Computed values

| Formula | Space group | Case | Theory | Remark | Result |
|---|---|---|---|---|---|
| TiC | Fm-3m | H trapped at a vacancy of Ti, H next to 5 Ti, host C displaced off the lattice sites, including the vacancy's formation, H taken from H2 gas, removed Ti referred to the pure element | r2SCAN+rVV10 on rescaled r2SCAN geometries | not checked against measurements | solution energy without ZPE correction 5.81 eV; solution energy including r2SCAN zero-point energy 5.84 eV |
| porous organosilicate glass (SiCOH) with a CH3:Si ratio of 2:3 (Si27C18O45H54 model) | - | one HF molecule, min.-energy site, 1 cell, d(center–nearest atom) = 2.54 Å in pristine glass, min. contact d(H···O) = 1.69 Å | r2SCAN on r2SCAN+rVV10 geometries | not checked against measurements; the glass is a bond-switching model | insertion energy (from the gas phase, negative when bound) -0.42 eV |